Calculated properties

Rb3PuV2O8 [P-3m1] by r2SCAN+U -> dNN(V–O) 1.65 Å, dNN(Pu–O) 2.34 Å, dNN(Rb–O) 2.71 Å
Sc2Zr5In [Amm2] by r2SCAN meta-GGA -> dNN(Sc–In) 3.14 Å, nearest-neighbour Zr–Zr distance 3.14 Å, dNN(Zr–In) 3.16 Å, dNN(Sc–Zr) 3.18 Å
CsNa5Sb2 [Immm] by r2SCAN+rVV10 -> dNN(Na–Sb) 2.99 Å, dNN(Cs–Na) 4.05 Å
La3Tl2Sn5 [Cmmm] by r2SCAN meta-GGA -> nearest-neighbour Sn–Sn distance 3.02 Å, dNN(La–Sn) 3.32 Å, dNN(Tl–Sn) 3.33 Å
Hf3Fe4Al [P4/mmm] by r2SCAN meta-GGA -> nearest-neighbour Fe–Fe distance 2.40 Å, dNN(Fe–Al) 2.54 Å, dNN(Hf–Fe) 2.71 Å
Sc4Ru7Si6 [Im-3m] by r2SCAN meta-GGA -> dNN(Ru–Si) 2.49 Å, dNN(Sc–Ru) 2.82 Å
TiPd3Sn [Cmcm] by r2SCAN meta-GGA -> dNN(Ti–Pd) 2.65 Å, dNN(Pd–Sn) 2.69 Å
Cu2(AsO4)Cl [P21/m] by r2SCAN+U -> dNN(As–O) 1.65 Å, dNN(Cu–O) 1.88 Å, dNN(Cu–Cl) 2.40 Å
Hf3Ir3GaGe2 [P-62m] by r2SCAN meta-GGA -> dNN(Ir–Ge) 2.51 Å, dNN(Ir–Ga) 2.56 Å, dNN(Hf–Ge) 2.78 Å
BaSrPdGa [R3m] by r2SCAN+rVV10 -> dNN(Pd–Ga) 2.58 Å, dNN(Sr–Ga) 3.25 Å, dNN(Ba–Pd) 3.36 Å
VMn2Ni9 [P4/mmm] by r2SCAN meta-GGA -> nearest-neighbour Ni–Ni distance 2.47 Å, dNN(V–Ni) 2.47 Å, dNN(Mn–Ni) 2.50 Å
TlCuMnSe2 [I-4m2] by r2SCAN meta-GGA -> dNN(Cu–Se) 2.52 Å, dNN(Mn–Se) 2.52 Å, dNN(Tl–Se) 3.49 Å